Formula & Case & Theory & Remark & Result \\
\hline
hydroxylated hexagonal La2O3(0001), with 10.0 OH per nm² & surface O atom (bonded to 2 La, and to Ti of the adsorbate; 0.1 Å below the adsorbate-free surface's top heavy atom) beside the adsorbed product of the step O-Ti(NMe2)3* + H2O → O-Ti(NMe2)2(OH)* + HNMe2 (earlier: Ti(NMe2)4 binds at O-H and loses NMe2 as HNMe2), coverage 0.83 per nm² & r2SCAN on r2SCAN+rVV10 geometries & one of several forms of this termination; the surface is metastable, as it has a lower form; the product may have lower forms & ground-state Bader charge of O -1.20 e \\
HfO$_2$ (amorphous, 6.7 surface OH per nm²) & surface O atom (bonded to 2 Hf, and to Zr of the adsorbate; 1.4 Å below the adsorbate-free surface's top heavy atom) beside the adsorbed product of the step O-H* + Zr(NMe2)4 → O-Zr(NMe2)3* + HNMe2, 0.84 nm⁻² coverage & r2SCAN on r2SCAN+rVV10 geometries & one small patch, and a learned potential made the glass; the product may have lower forms & ground-state Bader charge of O -1.31 e; Bader charge on O in the core-hole state, including the charge of the hole -0.80 e \\